{"formula": "TlBaFe2Br8", "sg": "No. 1", "xc": "r2SCAN+U+rVV10", "field gradient Vzz (Tl) [×10²¹ V/m²]": -5.63, "field gradient's asymmetry (Tl)": 0.75, "field gradient Vzz (Ba) [×10²¹ V/m²]": 4.97, "field gradient's asymmetry (Ba)": 0.39, "quadrupole coupling size (Ba) [MHz]": 28.4, "highest NQR line (Ba) [MHz]": 14.5}
{"formula": "CoRu3Al4", "sg": "No. 139", "xc": "r2SCAN", "field gradient Vzz (Al) [×10²¹ V/m²]": -0.44, "field gradient's asymmetry (Al)": 0.98, "quadrupole coupling size (Al) [MHz]": 1.55, "highest NQR line (Al) [MHz]": 0.413}
{"formula": "SrLa5Te6", "sg": "No. 12", "xc": "r2SCAN+rVV10", "field gradient Vzz (Sr) [×10²¹ V/m²]": -0.21, "field gradient's asymmetry (Sr)": 0.61, "quadrupole coupling size (Sr) [MHz]": 1.55, "highest NQR line (Sr) [MHz]": 0.251}
{"formula": "ZrNb3", "sg": "No. 71", "xc": "r2SCAN", "field gradient Vzz (Zr) [×10²¹ V/m²]": -2.08, "field gradient's asymmetry (Zr)": 0.64, "quadrupole coupling size (Zr) [MHz]": 8.86, "highest NQR line (Zr) [MHz]": 2.49}
{"formula": "CdSbS2Cl", "sg": "No. 62", "xc": "r2SCAN", "field gradient Vzz (Cd) [×10²¹ V/m²]": -3.77, "field gradient's asymmetry (Cd)": 0.64, "field gradient Vzz (Sb) [×10²¹ V/m²]": -23.2, "field gradient's asymmetry (Sb)": 0.04, "quadrupole coupling size (Sb) [MHz]": 304, "highest NQR line (Sb) [MHz]": 91.2}
{"formula": "CuPS3", "sg": "No. 136", "xc": "r2SCAN", "field gradient Vzz (Cu) [×10²¹ V/m²]": -1.21, "field gradient's asymmetry (Cu)": 0.00, "quadrupole coupling size (Cu) [MHz]": 6.45, "highest NQR line (Cu) [MHz]": 3.23, "field gradient Vzz (P) [×10²¹ V/m²]": -2.82, "field gradient's asymmetry (P)": 0.55}
{"formula": "Rb2PmBiS4", "sg": "No. 10", "xc": "r2SCAN+rVV10", "field gradient Vzz (Bi) [×10²¹ V/m²]": 3.57, "field gradient's asymmetry (Bi)": 0.30, "quadrupole coupling size (Bi) [MHz]": 36.5, "highest NQR line (Bi) [MHz]": 6.03}
{"formula": "La12Ga5Al", "sg": "No. 71", "xc": "r2SCAN", "field gradient Vzz (Al) [×10²¹ V/m²]": -1.05, "field gradient's asymmetry (Al)": 0.90, "quadrupole coupling size (Al) [MHz]": 3.72, "highest NQR line (Al) [MHz]": 0.998}
{"formula": "Li3CuO3", "sg": "No. 136", "xc": "r2SCAN", "field gradient Vzz (Cu) [×10²¹ V/m²]": -10.1, "field gradient's asymmetry (Cu)": 0.10, "quadrupole coupling size (Cu) [MHz]": 53.8, "highest NQR line (Cu) [MHz]": 26.9}
{"formula": "LaCO", "sg": "No. 12", "xc": "r2SCAN", "field gradient Vzz (La) [×10²¹ V/m²]": 4.38, "field gradient's asymmetry (La)": 0.17, "quadrupole coupling size (La) [MHz]": 21.8, "highest NQR line (La) [MHz]": 4.66, "field gradient Vzz (C) [×10²¹ V/m²]": -6.56, "field gradient's asymmetry (C)": 0.01}
{"formula": "KPtS2O9", "sg": "No. 2", "xc": "r2SCAN", "field gradient Vzz (K) [×10²¹ V/m²]": 0.68, "field gradient's asymmetry (K)": 0.90, "quadrupole coupling size (K) [MHz]": 0.992, "highest NQR line (K) [MHz]": 0.559}
{"formula": "La2CuSe", "sg": "No. 63", "xc": "r2SCAN+rVV10", "field gradient Vzz (Cu) [×10²¹ V/m²]": 5.75, "field gradient's asymmetry (Cu)": 0.00, "quadrupole coupling size (Cu) [MHz]": 30.6, "highest NQR line (Cu) [MHz]": 15.3, "field gradient Vzz (Se) [×10²¹ V/m²]": -0.99, "field gradient's asymmetry (Se)": 0.16}